When a neutral V$_{\mathrm{Ti}}$ center in orthorhombic NiTiSi (#62) (24-atom cell, from the pure elements) is calculated with r²SCAN, the defect formation enthalpy ΔH$_{f}$ is 3.8 eV.

We ran PBEsol on a (10$\bar{1}$0)-oriented surface of Ga$_{6}$RhSr$_{2}$ (#164) (20.8 Å film) and found that its DOS within ~0.2 eV of E$_{F}$ is 0.421 states/eV per atom.

We ran PBEsol on a (0 1 0)-oriented surface of Al$_{2}$In$_{3}$NP$_{4}$ (#8) (3.9 Å film) and found that its valence band maximum below the vacuum level is 5.8 eV.

When a (1 1 0)-oriented surface of CsBr$_{2}$ (#139) (10.3 Å film) is calculated with SevenNet-0+D3(BJ) (machine-learned potential), the surface energy is 0.1 J/m^2.

When a (0 0 1)-oriented surface of rock-salt AmP (11.3 Å film) is calculated with SCAN+rVV10, the DOS within ~0.2 eV of E$_{F}$ is 1.578 states/eV per atom, the spin polarisation near the Fermi level is 99.96 % and the maximum site-projected spin moment is 6.289 Bohr magnetons.

We ran r²SCAN on a (1 0 0)-oriented surface of In$_{3}$Zn$_{2}$ (#127) (10.8 Å film) and found that its average nearest-neighbor distance is 2.720 Å, its vertical distance between the film's topmost and bottommost nuclei is 9.373 Å and its min. internuclear distance is 2.532 Å.

We ran HSE06+D3 on an atomically thin sheet of Ag$_{2}$TeI$_{6}$ (#162) (1 layer) and found that its valence band maximum below the vacuum level is 6.6 eV.

We ran HSEsol+SOC on a (11$\bar{2}$0)-oriented surface of ZnAgHf (#187) (11.3 Å film) and found that its DOS within ~0.2 eV of E$_{F}$ is 0.649 states/eV per atom.

When Ca substituting for Ba in Ba2SrS3 (P-3m1) (1 in 18) is calculated with r²SCAN, the a-axis length is 4.434 Å, the c is 10.89 Å, the ⟨d$_{NN}$⟩ (dopant site, 6-fold coordination) is 3.024 Å and the change in average atomic volume is -1.083 %.

In the lab, Y2O3 (Ia-3) shows a band gap of 5.6 eV (approximate value). When C-type Y$_{2}$O$_{3}$ is calculated with GW (G₀W₀@HSE06), the computed largest gap near E$_{F}$ is 6.049 eV and the computed energy gap between occupied and unoccupied states is 6.049 eV.

We ran SOGGA on a P$_{\mathrm{Se}}$ center (site 1 of 2) in Mg$_{3}$Se$_{2}$Te (#9) (1 in 16) and found that its M$_{tot}$ per cell is 1 Bohr magnetons and its maximum site-projected spin moment is 0.250 Bohr magnetons.

When O substituting for N in Mg3AuN (Pm-3m) (1 in 8) is calculated with PBEsol (remark: doubtful), the ΔE$_{sub}$ is -3.1 eV.

When Al$_{4}$Ni$_{2}$HfY (#38) is calculated with HSE12, the DOS within ~0.4 eV of E$_{F}$ is 0.209 states/eV per atom.

When Al$_{2}$SiSe (#122) is calculated with PBEsol, the effective mass of electrons is 0.35 m_0.

When CdHg2STe2 (Cmc21) is calculated with MS2 (remark: doubtful: the gap is so narrow that the bands may be crossed or inverted), the computed electronic band gap is 0.0 eV.

When a (0 0 1)-oriented surface of Rh$_{2}$Ta (#141) (6.0 Å film) is calculated with r2SCAN+SOC, the E$_{vac}$ − E$_{F}$ is 4.8 eV.

When a neutral Te$_{\mathrm{S}}$ center (site 4 of 4) in WSTe (#8) (24-atom cell) is calculated with r2SCAN+rVV10, the computed largest gap near E$_{F}$ is 0.808 eV and the computed energy gap between occupied and unoccupied states is 0.808 eV.

When a (0001)-oriented surface of V$_{3}$N$_{2}$ (#167) (4.7 Å film) is calculated with LDA, the E$_{vac}$ − E$_{F}$ is 5.4 eV.

When Y$_{8}$GeP$_{3}$Te$_{4}$ (#166) is calculated with r²SCAN, the a-axis length is 8.315 Å and the c is 21.14 Å.

When a (0 0 1)-oriented surface of Zn$_{5}$Rh$_{6}$B (#71) (12.2 Å film) is calculated with AM05 (remark: doubtful: it includes the strain energy of another functional's geometry), the surface energy is 2.1 J/m^2.

When a (1 0 0)-oriented surface of SnCoHf$_{2}$ (#11) (10.9 Å film) is calculated with HSEsol, the E$_{vac}$ − E$_{F}$ is 4.4 eV.

We ran HSE06 on a (1 0 0)-oriented surface of CdBa$_{2}$Sb$_{2}$ (#36) (7.3 Å film) and found that its electron affinity χ is 2.9 eV.

We ran r²SCAN on a neutral Mg-on-Ru antisite (4-fold site) in MgRu6As4 (P-6m2) (33-atom cell, from the pure elements) and found that its defect formation enthalpy ΔH$_{f}$ is 0.0 eV.

When Ga$_{7}$Pt$_{4}$Sr$_{3}$ (#2) is calculated with HSE06, the DOS within ~0.4 eV of E$_{F}$ is 0.343 states/eV per atom.